First-principles data

## RuSnSe in Pmn2₁, orthorhombic, element: Sn
PBEsol, harmonic results
DFT-PBEsol per-axis ⟨u²⟩^(1/2) of Sn at T = 298 K: 0.072 Å

## Sn₂Hf₆B in P-62m, hexagonal, element: Sn
PBEsol, harmonic results
DFT-PBEsol per-axis ⟨u²⟩^(1/2) of Sn at T = 298 K: 0.066 Å

## Sn₁₇Pd₁₇Hf₁₆Li₄ in I-4, tetragonal, element: Sn
PBEsol, harmonic results
DFT-PBEsol per-axis ⟨u²⟩^(1/2) of Sn at T = 298 K: 0.070 Å